Computed values

| Compound | Case | Method | Remark | Result |
|---|---|---|---|---|
| OH adsorbed on Mo(110) precovered with 1.8 CH2CHCHCH2 per nm² | 1.12 nm² cell | RPBE//rev-vdW-DF2 | the same calculation in rev-vdW-DF2 missed its lab check on clean surfaces; the layer has a lower arrangement that the search missed | formation energy (against H2O(g) and H2(g)) -0.72 eV; change in adsorption energy from the clean surface (positive if weaker) 0.16 eV |
| CH₂ on MeCp-covered Rh(111) (MeCp coverage 1.9 nm⁻²) | 1.57 nm² of surface per periodic cell | optB88-vdW//rev-vdW-DF2 | the same calculation in rev-vdW-DF2 missed its lab check on clean surfaces | formation energy (against CH4(g) and H2(g)) 0.83 eV |
| CHCHCHCHCH adsorbed on the Co/Si termination of CoSi₂(110) | - | r2SCAN+rVV10//rev-vdW-DF2 | the same calculation in rev-vdW-DF2 missed its lab check | formation energy (against CH4(g) and H2(g)) 5.37 eV |
| SiH₂Cl adsorbed on the I-precovered (5.6 nm⁻²), Si-terminated (112) surface of tetragonal MoSi₂ | 1.24 nm² of surface per periodic cell | r2SCAN+rVV10//rev-vdW-DF2 | the same calculation in rev-vdW-DF2 missed its lab check on clean surfaces; the surface itself rearranges; the layer rearranges into a higher form than its reference, and a lower one may exist; an adsorbed state may be short-lived; the search may have missed a lower arrangement of the layer | formation energy (against SiH4(g), HCl(g) and H2(g)) -0.78 eV; change in adsorption energy from the clean surface (positive if weaker) 0.98 eV |